formula; symmetry; system; functional; remark; density of electronic states g(E) within roughly 0.4 eV on either side of the Fermi level [states/eV per atom]
rhombohedral ordered Sn0.375Si0.625; R3m; Sb atom occupying a Si lattice site (site 4 of 5), (0001)-oriented, in-plane biaxial strain of +1.6%, 1 of 20 sites doped; LDA; -; 0.111
CuPt-ordered GaAs0.5Sb0.5; -; Al atom occupying a Ga lattice site (next to 3 As and 1 Sb), 1 in every 14 substituted; r²SCAN; -; 0.018
hexagonal Mo1 N3 Nb2; P-6m2; neutral N vacancy (next to 3 Mo and 3 Nb), supercell of 24 atoms; GGA-PBEsol; doubtful; 0.327
cubic ruthenium; Fm-3m; -; AM05; -; 1.114